Simulation summary

HSE06 hybrid DFT gives the Al–Al complex (Al(Y)–Al(Y)) in bixbyite Y2O3 (charge -1, spin 1/2, on the Y site with 6 O at a mean 2.28 Å and the Y site with 6 O at a mean 2.28 Å, about C1 symmetry, nucleus: Y with 6 O at 2.27 to 2.35 Å, 3.8 Å from the atom with the most spin) (remark: hardly checked against measurements for such a metal; the orbital term is left out, and may be large; the isotropic part lacks core polarization) an isotropic ⁸⁹Y hyperfine coupling a of -21.4 MHz and an axial ⁸⁹Y hyperfine coupling b (A∥ = a + 2b) of -1.11 MHz.